Calculated properties

* the reaction HI* → H* + I* on Mo(110) precovered with 2.3 acac per nm², 1.75 nm² cell, acac: acetylacetonate: RPBE//rev-vdW-DF2 (remark: not checked against measurements; the layer rearranges into a higher form than its reference, and a lower one may exist; the layer has a lower arrangement that the search missed) energy change of the surface reaction, each species adsorbed on its own -2.41 eV